DFT results

formula & case & functional & remark & result \\
\hline
OH-terminated α-cristobalite SiO2(101), 4.9 single SiOH/nm² & reaction O-Mo(NtBu)2(NMe2)* → O-Mo(NtBu)(NMe2)(NH)* + Me2C=CH2 (alkene elimination; following O-H* + Mo(NtBu)2(NMe2)2 → O-Mo(NtBu)2(NMe2)* + HNMe2; the grafted Mo is bonded to one O of the surface), 1.63 nm² cell & HSE06-D3(BJ)//r²SCAN+rVV10 & not checked against measurements & reaction energy with products at infinite separation 2.32 eV; overall reaction energy to separated products, best site found 1.35 eV; ΔE_rxn (adsorbed products, before desorption) 1.72 eV; energy cost of desorbing the gaseous product from the surface 0.59 eV \\
reaction Ti(CH3)2Cp2* → Ti(CH3)2(Cp)* + (Cp)* on Si-terminated C54-TiSi2(111) & - & RPBE//rev-vdW-DF2 & this method puts whole depositions too far uphill; the surface itself rearranges & energy change of the surface reaction, each species adsorbed on its own 0.34 eV \\
bare W(110) & reaction MoCl5 → MoCl4* + Cl* at a full inhibitor layer of pentanenitrile (bound by BuCN → C5H8N* + ½ H2; 2.7 per nm²), 1.48 nm² cell & optB88-vdW//r²SCAN+rVV10 & not checked against measurements; the inhibitors move aside, over an unknown barrier & reaction energy from the separated reactants to the adsorbed products -1.66 eV \\
Mo (110), bare & reaction SiMe2(NMe2)2 → C6H17N2Si* + H* (by C-H scission; SiMe2(NMe2)2 = bis(dimethylamino)dimethylsilane), 1.12 nm² cell & optB88-vdW//r²SCAN+rVV10 & not checked against measurements & energy change from isolated reactants to adsorbed products, surface annealed -2.37 eV \\
surface reaction CoCl2_ads → CoCl_ads + Cl_ads on single-crystal Co(0001) & - & RPBE//rev-vdW-DF2 & this method puts whole depositions too far uphill & energy change of the surface reaction, each species adsorbed on its own -0.19 eV \\
amorphous Ta2O5 with 4.7 OH per nm² & reaction Ru(tmm)(CO)3 → Ru(tmm)(CO)2* + CO (Ru(tmm)(CO)3 = tricarbonyl(trimethylenemethane)ruthenium) at a full inhibitor layer of ethanol (bound by EtOH + OH* → C2H5O* + H2O; 4.7 per nm²), less one molecule per cell,, 1.27 nm² cell & HSE06-D3(BJ)//r²SCAN+rVV10 & not checked against measurements; one patch of a glass that a learned potential made; the slab has a lower form & reaction energy from the separated reactants to the adsorbed products 1.21 eV; ΔE_rxn (separated reactants → separated products) 1.33 eV \\
Mo(NH)(CO)2* → Mo(CO)2* + NH* on the Mo/N-terminated β-Mo2N(001) surface & - & RPBE//rev-vdW-DF2 & this method puts whole depositions too far uphill; the surface itself rearranges & energy change of the surface reaction, each species adsorbed on its own -0.30 eV \\
the reaction HCO* → CH* + O* on Co/Si-terminated CoSi(100) precovered with 13.7 Si per nm² & 1.17 nm² cell & r²SCAN+rVV10//rev-vdW-DF2 & not checked against measurements; the surface itself rearranges; the slab's lower magnetic state isn't used & energy change of the surface reaction, each species adsorbed on its own -1.40 eV \\
the reaction CH3CH(CH3)NCCH2* → CH3C(CH3)NCCH2* + H* on Si-terminated CoSi2(111) & - & RPBE//rev-vdW-DF2 & not checked against measurements & energy change of the surface reaction, each species adsorbed on its own 0.67 eV \\
amorphous HfO2 with 6.7 OH per nm² & reaction Hf(NEtMe)4 → HfC12H32N4(H)* (in which the surface's O-H bond parts, with what it took from the surface in brackets; Hf(NEtMe)4 = tetrakis(ethylmethylamido)hafnium) at a full inhibitor layer of acetylacetone (enol) (bound by Hacac + OH* → C5H7O2* + H2O; 3.3 per nm²), less one molecule per cell,, 1.19 nm² cell & optB88-vdW//r²SCAN+rVV10 & not checked against measurements; a product has no bond to the surface, and might desorb; one patch of a glass that a learned potential made & reaction energy from the separated reactants to the adsorbed products -0.21 eV \\
Ti(0001) with a terrace F density of 3.4 per nm² & etch step *TiF2 + *F → TiF3(g) (the Ti is an adatom, and takes F from the terrace), 1.19 nm² cell & rev-vdW-DF2//r²SCAN+rVV10 & not checked against measurements; its electronic state is in doubt; r2SCAN+rVV10's magnetism here may be an artefact; the open-shell product is less sure & overall reaction energy to the desorbed products 4.21 eV; desorption energy of the gaseous reaction product 3.61 eV; energy to desorb the gaseous product from its lowest-energy adsorbed form found 3.85 eV \\
Ru (0001), bare & reaction Ru(cymene)(chd) → C16H21Ru* + H* (by C-H scission; Ru(cymene)(chd) = (1,3-cyclohexadiene)(p-cymene)ruthenium) at a full inhibitor layer of aniline (bound by aniline → C6H6N* + ½ H2; 1.9 per nm²), less one molecule per cell,, 1.57 nm² cell & rev-vdW-DF2//r²SCAN+rVV10 & not checked against measurements & reaction energy from the separated reactants to the adsorbed products -2.06 eV \\
CH2C(C)CH(a) → CH2CC(a) + CH(a) at the Si-terminated MoSi2(112) surface, tetragonal polymorph & - & r²SCAN+rVV10//rev-vdW-DF2 & not checked against measurements; the surface itself rearranges & energy change of the surface reaction, each species adsorbed on its own 0.52 eV \\
the reaction CHC* → CH* + C* on Cu(111) & - & optB88-vdW//rev-vdW-DF2 & not checked against measurements & energy change of the surface reaction, each species adsorbed on its own 2.46 eV \\
the reaction AlH(CH3)2Cl* → AlH(CH3)Cl* + CH3* on Al/Ir-terminated IrAl(110) & - & optB88-vdW//rev-vdW-DF2 & this method puts whole depositions too far uphill; a bond is so stretched that an adsorbate may be little more than its pieces & energy change of the surface reaction, each species adsorbed on its own -0.38 eV \\
Si(111), with one H on each top Si atom & etch step (*Si)SiF3 + HF(g) + H2O(g) → *SiH + H2O(g) + SiF4(g) (HF breaking the last Si-Si back bond, with H2O as the proton's relay; once the site has reacted with 2 HF), 1.15 nm² cell & rev-vdW-DF2//r²SCAN+rVV10 & not checked against measurements; the product probably lies well above its usual form & ΔE_rxn (separated reactants → separated products) -0.89 eV \\
the reaction N2H4* → NH2NH* + H* on Rh(111) precovered with 1.9 acac per nm² & 1.57 nm² cell, acac: acetylacetonate & rev-vdW-DF2 & not checked against measurements & energy change of the surface reaction, each species adsorbed on its own 0.15 eV \\
amorphous SiBCN (hydrogen content 8 at.%, cell composition Si28B24N54C8H10) & reaction Si-N + H2 → Si-H + H-N of one molecule with one Si-N bond, at one 1.97 Å bond picked for a low transition state, with the attacked Si bonded to 4 N, and the leaving N to 1 B and 3 Si at angles of 82°, 106° and 126° to the bond & rev-vdW-DF2 on r²SCAN+rVV10 geometries & the same calculation in r2SCAN+rVV10 missed its lab check on reaction energies; the glass is a bond-switching model; this glass's gap and easiest reactions may be those of defects & energy of the product minus that of the free molecule plus the empty glass 0.21 eV \\
surface step NH3* + F* → NH2* + HF* on the (111) face of iridium & - & optB88-vdW//rev-vdW-DF2 & not checked against measurements & energy change of the surface reaction, each species adsorbed on its own 0.44 eV \\
decomposition of surface-bound Al(CH3)Br2 to surface-bound AlBr2 and CH3 on aluminum-terminated Al3Ti(110) & - & optB88-vdW//rev-vdW-DF2 & this method puts whole depositions too far uphill & energy change of the surface reaction, each species adsorbed on its own 0.31 eV \\
amorphous Si3N4 with 4.3 NH2 and 4.3 NH per nm² & reaction Ru(chd)(CO)3 → Ru(chd)(CO)2* + CO (Ru(chd)(CO)3 = tricarbonyl(1,3-cyclohexadiene)ruthenium) at a full inhibitor layer of acetylacetone (enol) (bound by Hacac + NH2* → C5H7O2* + NH3; 3.4 per nm²), less one molecule per cell,, 1.16 nm² cell & optB88-vdW//r²SCAN+rVV10 & not checked against measurements; its edge-sharing tetrahedra may be unusually reactive; one patch of a glass that a learned potential made; the slab has a lower form & reaction energy from the separated reactants to the adsorbed products 1.32 eV; ΔE_rxn (separated reactants → separated products) 1.22 eV \\
reaction Ti(N(CH3)2)2(NH3)* → Ti(N(CH3)2)2* + NH3* on N/Ti-terminated TiN(100) & - & optB88-vdW//rev-vdW-DF2 & this method puts whole depositions too far uphill & energy change of the surface reaction, each species adsorbed on its own 0.02 eV \\
reaction NH3* + F* → NH2* + HF* on Al-terminated Al3Ta(110) & - & rev-vdW-DF2 & not checked against measurements & energy change of the surface reaction, each species adsorbed on its own 1.05 eV \\
a-AlN & reaction Al-N + NH3 → Al-NH2 + H-N of one molecule with one Al-N bond, at one 1.86 Å bond picked for a low transition state, with the attacked Al bonded to 4 N, and the leaving N to 4 Al at angles of 86°, 107° and 162° to the bond & r²SCAN+rVV10 & this method missed its lab check on reaction energies; a learned potential made the glass; other bonds change too; the search is unsure in glasses with a metal; the attacked bond doesn't fully break & energy of the product minus that of the free molecule plus the empty glass -0.30 eV \\